Computed values

the reaction SiCl3N(CH3)2* → SiCl2N(CH3)2* + Cl* on Si-terminated NbSi2(10-12)
functional: optB88-vdW//rev-vdW-DF2
remark: not checked against measurements
ΔE_rxn (species adsorbed separately): -1.38 eV

amorphous Ga-Zn mixed oxide with a molar Ga-to-Zn ratio of 2:1, Ga atom (bonded to 4 O; 3.23 Å from the defect) at an O vacancy holding two H (charge +2; as one H on metal and a hydroxyl; the missing O was bonded to 3 Ga; nearest metals Ga at 1.6 Å, Ga at 2.0 Å, Ga at 2.3 Å, Zn at 3.1 Å and Ga at 3.2 Å)
functional: r2SCAN
remark: not checked against measurements; a learned potential made the glass; without the cell's charged background, about 0.2 eV higher per unit of positive charge; with the core hole its sign may differ
initial-state Ga 1s core-level binding energy shift relative to the Ga average in the defect-free film: 0.35 eV
Ga 1s binding energy shift without final-state effects, relative to the same atom in the absence of the defect: 0.60 eV

Si(100)(2×1) with 0.5 ML NH2 and 0.5 ML H paired on each dimer, with NH2 confined to one side of the row, C atom (in C9H24HfN3; bonded to 2 H, N and C; one of 3 alike) of the adsorbed product of the step N-H* + Hf(NEtMe)4 → N-Hf(NEtMe)3* + HNEtMe, adsorbate coverage of 0.85 per nm²
functional: r²SCAN ΔSCF on r²SCAN+rVV10 geometries
remark: its lab check passed, but had no case like this; the product may have lower forms
C 1s core ionization energy (relative to the vacuum level of the surface with no adsorbate, calibrated using one experimental peak): 289.51 eV

a-SiO2 with an OH site density of 4.1 sites/nm², reaction [C2H3O2]* + Hf(OtBu)4 → OtBu* + [C2H3O2]Hf(OtBu)3 (Hf(OtBu)4 = tetrakis(tert-butoxo)hafnium) at a full inhibitor layer of acetic acid (bound by AcOH + OH* → C2H3O2* + H2O; 3.4 per nm²), surface cell area 1.45 nm²
functional: r²SCAN+rVV10
remark: not checked against measurements; an unconfirmed saddle; one patch of a glass that a learned potential made; the slab has a lower form
ΔETS (vs. separated reactants): -0.10 eV
barrier height measured from the adsorbed state: 1.13 eV

gaseous [Hf(nPr)4]2
functional: PBE0-D3(BJ)
minimum Hf-C distance from the central atom to a ligand: 2.210 angstrom
upper end of the range of central Hf to ligand C distances: 2.438 angstrom
q_IAO of the central Hf: 1.34 e
QTAIM atomic charge q(Hf) at the central atom: 2.26 e
M–M distance, where M is the central atom: 3.139 angstrom

β-Si3N4(0001) functionalized with Si-H (6.0 nm⁻²) and NH (6.0 nm⁻²), reaction Si-H* + BuSH → Si-SBu* + H2 (BuSH = butanethiol), supercell area 1.50 nm², p_gas = 10 Pa
functional: transition-state theory on r²SCAN+rVV10
remark: this method missed its lab check on sticking probabilities
Arrhenius activation energy of the surface reaction starting from the adsorbed state at 250 °C: 1.95 eV
log10 of the prefactor of the reaction from the adsorbed state in s⁻¹ at 250 °C: 11.6
log10 of the rate constant from the adsorbed state in s⁻¹ at 250 °C: -7.2
log10 kr (reverse reaction, kr in s⁻¹) at 250 °C: -11.0
log10 of the reactive uptake coefficient at 250 °C: -19.6

dissociative electron attachment to gas-phase FeF2 yielding FeF⁻ + F
functional: r²SCAN-D4//ωB97X-D3(BJ)
remark: not checked against measurements
thermochemical threshold at 0 K: 4.35 eV

monoclinic (P21/c) HfO2 with Al on 12.5% of the cation sites and compensating vacancies on 3.12% of the O sites, clamped to the polar phase's (001) plane at -2% biaxial strain, in its own lowest orientation, one quasi-random Hf28Al4O62 cell
functional: r²SCAN+rVV10
remark: not checked against measurements
computed band gap (counting any defect levels): 4.49 eV

amorphous In-Zn oxide (In:Zn = 2:1), O atom (bonded to 3 In and 1 Zn; 3.24 Å from the defect) at an O vacancy holding one H (charge +1; as H on metal; the missing O was bonded to 3 In and 1 Zn; nearest metals Zn at 1.8 Å, In at 2.1 Å, In at 2.3 Å, In at 2.6 Å and In at 3.4 Å)
functional: LAK on r²SCAN geometries
remark: such values missed their lab check; a learned potential made the glass
¹⁷O quadrupole coupling constant (C_Q): 3.01 MHz

uncovered (0001) face of ruthenium, F atom (bonded to Ta; F-Ta 1.87 Å) of intact adsorbed TaF5, adsorbate coverage of 0.99 per nm²
functional: r²SCAN ΔSCF on r²SCAN+rVV10 geometries
remark: not checked against measurements
chemical shift ΔEb of the F 1s photoelectron line against TaF5 vapour (F on Ta, 1.88 Å from its non-hydrogen neighbour) once the substrate's work function before adsorption is added: -3.18 eV
initial-state part of the F 1s shift (relative to F bonded to Ta in gaseous TaF5, 1.88 Å from its heavy neighbour, after adding the adsorbate-free surface's work function): -0.47 eV
final-state (screening) part of the F 1s shift (relative to F bonded to Ta in gaseous TaF5, 1.88 Å from its heavy neighbour, after adding the adsorbate-free surface's work function): -2.71 eV

bond-breaking step SiF2* → SiF* + F* on silicon-precovered molybdenum (110), 14.3 Si nm⁻², supercell area of 1.12 nm²
functional: optB88-vdW//rev-vdW-DF2
remark: the same calculation in rev-vdW-DF2 missed its lab check on clean surfaces' barriers; the saddle has no imaginary mode on a rigid slab
Ea from the adsorbed reactant: 0.72 eV
reverse activation barrier from the separately adsorbed products: 0.60 eV
apparent activation energy relative to the gas-phase reactant: -0.83 eV
ETS(covered) − ETS(clean), both relative to the gas phase: 1.21 eV

gaseous SiCl(NH3)⁻, triplet, in loosely held pieces, anion of: amminechlorosilicon
functional: B2GP-PLYP-D3(BJ)//ωB97X-D3(BJ)
remark: the singlet is spin-contaminated, so the true gap is probably about twice this
electronic energy difference (singlet minus triplet): 0.23 eV

SiF2I2 adsorbed on Si-terminated Mo3Si(110)
functional: detailed balance with unit sticking on optB88-vdW//rev-vdW-DF2
remark: the same calculation in rev-vdW-DF2 missed its lab check on binding energies; some starts fell apart, so it may be short-lived
log10 k_des(200 °C) in s⁻¹: -0.8
log10 k_des(300 °C) in s⁻¹: 2.2
log10 k_des(400 °C) in s⁻¹: 4.3

HfZrO4 (P21), Ti on Zr's site, an ordered alloy
functional: DD-RSH-CAM
remark: this method missed its lab check on levels
ZPL (h⁺ capture at q = -1): 4.11 eV
relaxation energy for hole capture in charge state -1: 1.23 eV
mean energy of the phonons coupled to hole capture by a centre of charge -1: 70 meV
lower bound on the Huang–Rhys factor S for hole capture in charge state -1: 17.7
classical hole capture barrier (q = -1): 1.68 eV
peak emission energy Eem for hole capture at charge -1 (if radiative): 2.88 eV

uncovered (0001) face of cobalt, Cl atom (bonded to 3 Co of the surface; one of 2 alike) of reacted AlCl3 (split into AlCl (on Co) and 2 × Cl (on Co)), adsorbate coverage of 1.19 per nm²
functional: r²SCAN+rVV10
remark: other products may be lower
length of the shortest bond from chlorine to surface cobalt: 2.31 angstrom
longest Cl–Co bond length to the surface: 2.37 angstrom
Δz above the uppermost heavy atom of the adsorbate-free surface: 1.9 angstrom

a 4-atom Ir cluster on Cu(100), lowest form found, unreacted with the surface
functional: RPBE
remark: the same calculation in r2SCAN+rVV10 missed its lab check; a larger cell may hold a lower, longer shape
energy released per atom when isolated adatoms aggregate into the cluster (positive if exothermic): 0.86 eV
energy per atom relative to the bulk metal: 1.37 eV
Eb/n relative to isolated gas-phase atoms (positive = bound): 5.16 eV
energy required to break up into separate 2- and 2-atom clusters on the surface: 1.67 eV